Ba2ZrSnO6 (I4/m), neutral Cu interstitial, 30-atom cell; RPBE (remark: doubtful); net spin magnetization integrated over the cell 0.108 μB; largest atomic spin magnetic moment 0.022 μB
HgTe (F-43m), Bi substituting for Te, 25% Bi; r²SCAN+D3(BJ) (remark: doubtful); net spin magnetization integrated over the cell 0.400 μB; largest atomic spin magnetic moment 0.068 μB
Ta2Nb2AsP3 (Cm), neutral Ta vacancy (next to 6 P), 24-atom cell; DFT-PBE (remark: doubtful); net spin magnetization integrated over the cell 0.177 μB; largest atomic spin magnetic moment 0.025 μB
hafnium oxide (No. 29), substitutional Nb impurity at the Hf site, sublattice concentration 1/8; DFT-PBEsol; net spin magnetization integrated over the cell 1 μB; largest atomic spin magnetic moment 0.423 μB